Computed values

triclinic Al<sub>2</sub>Co<sub>3</sub>Si<sub>3</sub> [#2] was studied in r²SCAN, where its volume equals 12.0 Å³ per atom. Within r2SCAN+rVV10, orthorhombic F<sub>3</sub>InZn [#63] is found to have an energy above hull of 62 meV/atom, a cohesive energy of 3.66 eV/atom and a density of 5.44 g/cm³.